Simulation summary

Q: What does RS-DDH give for CsLiSeO4 (F-43m)?
A: The theoretical energy band gap is 8.55 eV.

Task: estimate the HSE result for the (001) Ba2SnTe3 surface (No. 15) (13.6 Å film).
Answer: theoretical energy band gap 2.24 eV

Q: What does r2SCAN+D3(BJ)+SOC give for La3ZnIn2 (No. 164)?
A: The theoretical energy band gap is 0.00 eV.

Task: estimate the r2SCAN+SOC result for the (100) BaAu2AgGa surface (No. 119) (4.4 Å film).
Answer: theoretical energy band gap 0.00 eV